First-principles data

## monoclinic Sc2OCl3 in C2/m
HSE06 results
computed single-layer band gap: 1.66 eV

## orthorhombic MnCoO4 in Pmc21
r2SCAN+U+rVV10 results
E_exfol: 22.0 meV/Å²
per-atom exfoliation energy: 51 meV atom⁻¹
single-layer ionization energy (IE): 8.80 eV
depth of the monolayer conduction band minimum below the vacuum level: 6.91 eV

## (011)-oriented orthorhombic ZrCu2F8 surface in I222, top layer F, then CuF, from the bulk band edges
r2SCAN results
CBM depth below vacuum: 6.10 eV

## h-BN in P63/mmc, N_B–N_B
HSE06 results
remark: the host may rearrange around N_B–N_B(-1); the host may rearrange around N_B(-1)
pairing energy for N_B (q = -1) + N_B (q = 0) → (N_B–N_B) (q = -1) (energy released on pairing): 0.61 eV

## tetragonal ScCoSr2AsO3 in P4/nmm
r2SCAN results
formation energy per atom: -2.55 eV/atom

## B0.867Ni0.133As in F-43m, random alloy
r2SCAN results
atomic volume: 14.2 Å³ per atom

## ZnV1.5Fe0.5O4 in I41/a, random alloy
r2SCAN+U results
average magnitude of the local Fe spin moment (atomic spheres): 3.96 Bohr magnetons
average magnitude of the local V spin moment (atomic spheres): 1.49 Bohr magnetons
average magnitude of the local O spin moment (atomic spheres): 0.06 Bohr magnetons

## alpha-CaH2, Cu_i
HSE06 results
ε(3+/2+) − Ev: 0.20 eV
Ec − ε(3+/2+): 3.85 eV
ε(2+/+) − Ev: 0.74 eV
Ec − ε(2+/+): 3.31 eV
ε(+/-) − Ev: 3.61 eV
Ec − ε(+/-): 0.45 eV

## Al2Mo3O12 in Pbcn, Mo on Al's site
r2SCAN with HSE06 band edges results
ε(3+/2+) − Ev: 1.23 eV
Ec − ε(3+/2+): 4.05 eV
ε(2+/+) − Ev: 2.10 eV
Ec − ε(2+/+): 3.18 eV
ε(+/0) − Ev: 2.92 eV
donor ionization energy (+/0): 2.36 eV

## monoclinic Bi2WO10Te2 in C2/c, V_O, 8f site at (0.0, 0.1, 0.9)
DD-RSH-CAM results
ε(2+/0) − Ev: 2.57 eV
Ec − ε(2+/0): 2.02 eV
ε(0/2-) − Ev: 4.35 eV
Ec − ε(0/2-): 0.23 eV

## (101)-oriented orthorhombic RhCuSiS4 surface in Imma, top layer Si, then Cu, from the bulk band edges
r2SCAN results
CBM depth below vacuum: 4.17 eV

## ZrHfO4, diffusion of interstitial H, ordered ferroelectric, 1+ charge state
HSE06 results
remark: this method missed its lab check
(0 1 0) in-plane migration barrier: 0.85 eV

## monoclinic Sr3B2S6 in C2/c, S_i
HSE06 results
remark: further charges may be stable
ε(0/2-) − Ev: 1.79 eV
Ec − ε(0/2-): 1.51 eV

## cubic PdRhMg2 in Fm-3m, V_Mg (q = 0), Mg-rich limit
r2SCAN results
ΔEf without atomic relaxation: 3.42 eV
total moment difference (final − initial): 0.0 Bohr magnetons

## monoclinic Na3SiSe4 in P21/c, P_Se, site multiplicity 4, Wyckoff letter e, coordinates 0.48 0.15 0.22
HSE06 results
ε(+/0) − Ev: 0.58 eV
donor ionization energy (+/0): 2.15 eV
acceptor ionization energy (0/-): 1.53 eV
Ec − ε(0/-): 1.21 eV

## rhombohedral CuPtBa2 in R3m
r2SCAN+rVV10 results
computed single-layer band gap: 0.00 eV